DFT results

GeZrF6 in Cmme was studied in PBEsol, where its atomic volume equals 13.4 Å^3/atom. Within PBEsol, PtCoIr2 in P4mm (↑↓↑↓ spin order) is found to have a DOS within ~0.4 eV of E_F of 1.393 states/eV per atom and a highest spin moment of any atom of 0.839 Bohr magnetons. Within HSE06, HfNb2Pd15Si3 in Cmmm (-1.6% uniaxial strain along [010]) is found to have a calculated band gap of 0.00 eV. La2O2Cl5 in Cmmm was studied in PBEsol, where its atomic volume equals 48.4 Å^3/atom. Within HLE17, ordered Mg0.2Cd0.8S0.6Te0.4 in R3m is found to have a calculated lowest direct band-gap energy E_dir of 1.030 eV. Fe2RuCrP4 in Pm was studied in r2SCAN, where its E_form equals -0.47 eV per atom. B27 TiSi (shear strain of +4.5% between the [001] and [010] directions) was studied in TM, where its DOS within ~0.2 eV of E_F equals 0.301 states/eV per atom. Within PET-OMAD-S (machine-learned potential), PdSc2Si2 in C2/m is found to have a bulk modulus K of 114 GPa. Within optB86b-vdW, NiIrFeV in Pmmm (+1% biaxial strain in (001), no Poisson relaxation) (remark: doubtful) is found to have a calculated band gap of 0.00 eV. Within SevenNet-0 (machine-learned potential), ordered Cd0.75Hg0.25S0.5Se0.5 in R3m is found to have an E_form of -0.50 eV per atom. InScY2Na4S8 in C2/m (biaxially strained by +3% in the (100) plane) was studied in r2SCAN, where its lowest photon energy hν with α ≥ 10 μm⁻¹ equals 3.000 eV, its reflectance (589 nm) equals 18.98 %, its refractive index at 589 nm equals 2.542, its optical constant k at λ = 589 nm equals 0.069, its refractive index at 193 nm equals 2.190 and its optical constant k at λ = 193 nm equals 1.667. Ni7Nb in P-6m2 was studied in PBEsol, where its E_form equals -0.12 eV per atom. Within rev-vdW-DF2, Os3O6Br5Cl in Fmm2 (+1% uniaxial deformation along [100]) is found to have a DOS within ~0.4 eV of E_F of 0.687 states/eV per atom, an E_strain of 0.712 meV atom⁻¹ and a uniaxial stress σ (positive in tension) of 1.172 GPa. TlHg2La in Fm-3m was studied in PBEsol (remark: doubtful), where its DOS within ~0.2 eV of E_F equals 0.375 states/eV per atom. Within r2SCAN, RuInO4 in P21/c (+3% biaxial strain in the (001) plane) is found to have a spin polarization P close to the Fermi level of 54.17 %, a highest spin moment of any atom of 1.997 Bohr magnetons and an average of the two in-plane principal stresses (tension taken as positive) of 7.190 GPa. RbGeBi in P63mc was studied in r2SCAN, where its shear modulus (VRH average) equals 15.00 GPa, its VRH-averaged elastic modulus E equals 37.50 GPa, its elastic modulus C11 equals 49.42 GPa, its elastic modulus C12 equals 18.48 GPa, its elastic modulus C13 equals 12.88 GPa and its elastic modulus C33 equals 40.29 GPa. Within r2SCAN, Lu6TaO12 in R-3 (remark: doubtful: it includes the strain energy of another functional's geometry) is found to have an E_form of -3.67 eV per atom. Bi2ThLi2 in P-3m1 (3 GPa) was studied in LDA (VWN), where its CBM effective mass equals 0.31 m0. Within r2SCAN+D3(BJ), Mo3TiSe6Te2 in Imm2 (2 GPa) is found to have a longest Ti bond length in the first coordination shell of 2.574 angstrom and a volumetric strain of -4.324 %. Within LDA, HfSeTe in P3m1 is found to have a DOS within ~0.2 eV of E_F of 0.268 states/eV per atom and a ⟨v_F⟩ of 4.634 10⁵ m/s. W2Hf3C2N3 in R3m was studied in optB88-vdW (remark: doubtful: it includes the strain energy of another functional's geometry), where its E_form equals -0.97 eV per atom. Within r2SCAN+D3(BJ), C2H2N6O4 in P21/c (6 GPa) is found to have a longest C bond length in the first coordination shell of 1.427 angstrom and a volumetric strain of -17.71 %. Within HSE06, SnIr6Hf in P4/mmm is found to have a DOS within ~0.2 eV of E_F of 0.409 states/eV per atom. SbCl5 in P63/mmc (1.5 GPa) was studied in r2SCAN+D3(BJ), where its CBM effective mass equals 0.35 m0.